Task: estimate the r2SCAN+rVV10 result for the reaction OH* + nPrCOOH → C4H7O2* + H2O (nPrCOOH = butanoic acid) on non-crystalline Al₂O₃ with 7.2 surface OH groups per square nanometer (1.11 nm² cell) (remark: one patch of a glass that a learned potential made; the slab has a lower form).
Answer: transition-state Bader charge of the reacting Al atom 2.59 e and transition-state Bader charge of the reacting H atom 0.65 e